Ni2Cu5Zn5 (C2/m)
functional: r2SCAN
optical reflectivity R at 450 nm: 57 %
optical reflectivity R at 550 nm: 68 %
optical reflectivity R at 633 nm: 69 %
optical reflectivity R at 650 nm: 69 %

Ta3C2 (P-3m1)
functional: r2SCAN
free-carrier plasma energy without interband screening: 2.68 eV
lowest bare plasma energy over all polarisations: 1.52 eV
lowest plasmon energy: 23.67 eV
total solar absorptance of an opaque surface: 43 %
visible light transmission (VLT) through a 10 nm film: 20 %
hyperbolic window width: 0.00 eV

GaInV$_4$N$_2$ (P$\bar{6}$m2)
functional: r2SCAN
mean V Bader volume: 10.0 Å3
mean In Bader volume: 22.0 Å3
mean Ga Bader volume: 19.0 Å3
mean N Bader volume: 10.2 Å3

Ba$_5$Te$_4$Se (Immm)
functional: r2SCAN+rVV10
Se 4p electron count per atom (filled states): 5.5
VBM-referenced center of mass of the occupied Se 4p partial DOS: -1.15 eV

CdMgSeS (P3m1)
functional: r2SCAN
r2SCAN band gap before spin-orbit correction: 2.28 eV

ZrCs$_2$As$_2$ (Ibam)
functional: HSE06
computed E$_g$: 1.2 eV

Na4Pb (I4/m)
functional: r2SCAN
plasma frequency ω$_p$: 2.38 eV
Fermi-surface rms average of v$_F$: 5.49 ×10⁵ m/s
product of resistivity and mean free path: 51.5 ×10⁻¹⁶ Ω m²
ħω_p,min: 2.19 eV
ω$_p$,max: 2.72 eV
figure of merit ρλ along the optimal transport axis: 34.4 ×10⁻¹⁶ Ω m²

C$_{11}$H$_{16}$Cl$_2$N$_2$OPd (C2)
functional: r2SCAN+rVV10
valence-band separation E$_{v1}$ − E$_{v2}$: 0.24 eV

Se$_2$S (C2)
functional: r2SCAN+rVV10
electron effective mass at 4° from the c axis: 0.22 m0
electron effective mass m* along a direction tilted 4° from the reciprocal axis a*: 0.53 m0
electron effective mass along [010]: 0.70 m0

VNd$_3$O$_4$Se$_3$ (Pm)
functional: r2SCAN shifted to the HSE06 gap
zero-frequency electronic refractive index: 2.46
ε$_∞$: 6.06
refractive index at a wavelength of 589 nm: 2.68
static electronic birefringence: 0.569
Δn at 589 nm: 0.805
direct-transition absorption onset at α = 1 × 10⁴ cm⁻¹: 2.35 eV

BaP$_8$ (P$\bar{1}$)
functional: r2SCAN
bulk modulus K: 41 GPa

Cd2TeS (P3m1)
functional: r2SCAN + spin-orbit coupling
hole-band spin splitting: 0.00 meV
spin-orbit-induced spin splitting in the conduction band: 0.00 meV
k-linear conduction-band spin-splitting coefficient: 0.20 eV Å

PdInGa2 (Cmcm)
functional: r2SCAN
unsigned quadrupole coupling constant (QCC) of In: 299 MHz
highest-frequency In NQR line: 45.9 MHz
electric field gradient V$_{zz}$ at Ga: -1.33 ×10²¹ V/m²
η$_Q$(Ga): 0.13
unsigned quadrupole coupling constant (QCC) of Ga: 5.48 MHz
highest-frequency Ga NQR line: 2.75 MHz

Zn2ZrF8 (C2/m)
functional: r2SCAN + spin-orbit coupling
hole-band spin splitting: 0.00 meV
coefficient α of the SOC-induced valence-band spin splitting: 0.00 eV Å
spin-orbit-induced spin splitting in the conduction band: 0.00 meV
k-linear conduction-band spin-splitting coefficient: 0.00 eV Å

In$_{12}$NiLa$_4$ (Im$\bar{3}$m)
functional: r2SCAN
La 5d PDOS at E$_F$ (states/eV/La atom): 0.33
La 4f PDOS at E$_F$ (states/eV/La atom): 0.076
Ni 3d PDOS at E$_F$ (states/eV/Ni atom): 0.26
In 5s PDOS at E$_F$ (states/eV/In atom): 0.051
In 5p PDOS at E$_F$ (states/eV/In atom): 0.14

Ba2Ag3InSn4 (P-4m2)
functional: r2SCAN
Ba 5p electron count per atom (filled states): 6.0
barium 5p band centre (filled states only, Fermi level at zero): -13.82 eV
Ag 4d electron count per atom (filled states): 9.8
silver 4d band centre (filled states only, Fermi level at zero): -4.99 eV
In 5s electron count per atom (filled states): 1.2
indium 5s band centre (filled states only, Fermi level at zero): -6.01 eV

Ti$_2$SeS$_3$ (Pm)
functional: r2SCAN+rVV10
heat of formation: -1.5 eV atom⁻¹

CeLaCs$_2$Se$_4$ (P$\bar{3}$m1)
functional: r2SCAN+rVV10
electron DOS effective mass: 5.5 m0
N$_C$ (300 K): 3.2e+20 cm⁻³
energy separation to the next conduction band of the same spin: 0.00 eV
hole DOS effective mass: 16 m0
valence band effective density of states N$_v$ at 300 K: 1.7e+21 cm⁻³
valence-band separation E$_{v1}$ − E$_{v2}$ within the VBM spin channel: 1.54 eV

Zn$_4$Ni$_5$Ta (P4/mmm)
functional: r2SCAN
plasma frequency ω$_p$: 5.04 eV
Fermi-surface rms average of v$_F$: 5.34 ×10⁵ m/s
product of resistivity and mean free path: 11.0 ×10⁻¹⁶ Ω m²
ħω_p,min: 4.88 eV
ω$_p$,max: 5.36 eV
figure of merit ρλ along the optimal transport axis: 10.9 ×10⁻¹⁶ Ω m²

Zn$_6$Ti$_2$Sc (P6/mmm)
functional: r2SCAN
volume: 16 Å³ per atom

CoNbTi$_4$ (P4/mmm)
functional: r2SCAN
heat of formation: -0.1 eV atom⁻¹

CsTl2NbF8 (P2/m)
functional: r2SCAN shifted to the HSE06 gap
refractive index for 589 nm light polarised at an angle of 33° to the a-axis: 1.61
refractive index n for 589 nm light polarised at 37° to the c axis: 1.65
refractive index at 589 nm for light polarized along b: 1.66

Sn$_2$Au$_7$Rb$_4$ (R$\bar{3}$m)
functional: r2SCAN
bulk modulus K: 41 GPa

Au$_9$Sr$_2$Ba (R$\bar{3}$m)
functional: r2SCAN
electric field gradient V$_{zz}$ at Ba: 12.7 ×10²¹ V/m²
η$_Q$(Ba): 0.00
unsigned quadrupole coupling constant (QCC) of Ba: 72.4 MHz
highest-frequency Ba NQR line: 36.2 MHz
electric field gradient V$_{zz}$ at Sr: -0.38 ×10²¹ V/m²
η$_Q$(Sr): 0.00